When the recoil ejection of HfF from the surface of initially bare monoclinic HfO2(-111), then modified (O replaced by 2 F: 1.5 per nm²) (kick along the outward normal to the group HfF as a whole with ligands that it shared with its neighbours, which has 6 Hf-O and 1 F-Hf bonds to the surface and whose Hf lies 1.93 Å below the highest atom, 1.31 nm² cell at 0 K) is calculated with r2SCAN molecular dynamics (remark: not checked against measurements), the estimated outward kinetic energy of the ejected HfF2O2 after a recoil of 25.41 eV is 1.05 eV and the estimated outward kinetic energy of the ejected HfF2O2 after a recoil of 30.34 eV is 6.69 eV.